Computed values

Q: What does r²SCAN give for Mg₁₀InAs (space group Amm2) (remark: doubtful: it includes the strain energy of another functional's geometry)?
A: The E_form is -0.05 eV per atom.

Q: What does PET-OMat-S (machine-learned potential) give for ordered Zn₀.₂₅Cd₀.₇₅As₂ (space group C222)?
A: The E_form is -0.06 eV per atom.

Q: What does revPBE+D3(BJ) give for GeAsSe (space group Pnna) (remark: doubtful: it includes the strain energy of another functional's geometry)?
A: The E_form is -0.11 eV per atom.

Task: estimate the MACE-MPA-0 (machine-learned potential) result for a 2D sheet of MgGe₃O₄.
Answer: E_form -1.46 eV per atom

Task: estimate the LDA result for NiCuAl₂ (space group Imm2) (remark: doubtful: it includes the strain energy of another functional's geometry).
Answer: E_form -0.32 eV per atom

Task: estimate the PBE+D3(BJ) result for HfZrTaSe₆ (space group Cm).
Answer: E_form -1.14 eV per atom

Task: estimate the PW91 result for ordered Sr₀.₅Ca₀.₅S₀.₅Te₀.₅ (space group R3m) (remark: doubtful: it includes the strain energy of another functional's geometry).
Answer: E_form -2.04 eV per atom

Task: estimate the PBE result for a 2D sheet of HfNb₃S₈ (space group P3̄m1) (1 layer) (remark: doubtful: it includes the strain energy of another functional's geometry).
Answer: E_form -1.20 eV per atom